Simulation summary

formula, system, theory, remark, shortest bond from adsorbate Ga to surface F [Å], largest change in Ga-C bond length on adsorption [Å]
"GaMe3 adsorbed on fluorinated monoclinic HfO2(-111), with 18.3 F per nm²", "not dissociated, surface concentration 0.76E14 cm-2", r2SCAN+rVV10, "the surface is metastable, as it has a lower form", 2.41, 0.013